First-principles data

According to r²SCAN+rVV10, 0.9 S/nm² adsorbed on the initially bare 4H-SiC (11-20) surface (1.07 nm² slab cell) (remark: this method missed its lab check on level shifts) has an E<sub>v</sub> of the slab's upper half relative to E<sub>vac</sub> of -5.64 eV and a local LUMO energy in the slab's upper half (vacuum level as zero) of -4.64 eV.

According to r²SCAN+rVV10, initially bare tetragonal SrTiO3(001), SrO-ended, after adsorbing 14.9 HF per nm² (1.21 nm² cell) (remark: a rebuilt layer, which a real surface needn't reach) has an E<sub>v</sub> of the slab's upper half relative to E<sub>vac</sub> of -6.88 eV and a local LUMO energy in the slab's upper half (vacuum level as zero) of -4.12 eV.

According to HSE06//r²SCAN+rVV10, a rearranged form of fluorinated α-Al2O3(1-102), with terminal F and bridging F, after adsorbing 1.6 HF per nm² (1.22 nm² slab cell) (remark: a rebuilt layer, which a real surface needn't reach) has an E<sub>v</sub> of the slab's upper half relative to E<sub>vac</sub> of -9.78 eV and a local LUMO energy in the slab's upper half (vacuum level as zero) of -2.48 eV.

At the r²SCAN+rVV10 level, the (001) surface of anatase TiO<sub>2</sub>, initially clean, following adsorption of 10.9 HBr nm⁻² (1.28 nm² slab cell) (remark: a lower structure may exist; a rebuilt layer, which a real surface needn't reach; the starting surface has a lower form) shows an E<sub>v</sub> of the slab's upper half relative to E<sub>vac</sub> of -7.03 eV and a local LUMO energy in the slab's upper half (vacuum level as zero) of -5.35 eV.

According to HSE06//r²SCAN+rVV10, initially bare β-Si3N4(10-10), after replacing 2.3 N per nm² by 3 Br each (1.32 nm² cell) (remark: a rebuilt layer, which a real surface needn't reach) has an E<sub>v</sub> of the slab's upper half relative to E<sub>vac</sub> of -6.00 eV and a local LUMO energy in the slab's upper half (vacuum level as zero) of -2.16 eV.

According to r²SCAN+rVV10, α-quartz SiO2(0001) with 9.7 F per nm², after adsorbing 4.2 HF per nm² (1.44 nm² cell) (remark: a rebuilt layer, which a real surface needn't reach) has an E<sub>v</sub> of the slab's upper half relative to E<sub>vac</sub> of -9.45 eV and a local LUMO energy in the slab's upper half (vacuum level as zero) of -2.14 eV.